DFT results

Formula, Symmetry, System, Method, Result
Ni5GaP, P4/mmm, "+1.6% biaxial strain in the (100) plane, other dimensions held", DFT-HSE06, "density of states within about 0.2 eV of the Fermi level 0.103 states/eV per atom; energy relative to the unstrained cell 7.796 meV/atom; mean in-plane stress, positive in tension 6.598 GPa"
Ti2TaMn3, P4/mmm, -, DFT-PBEsol, density of states within about 0.2 eV of the Fermi level 0.865 states/eV per atom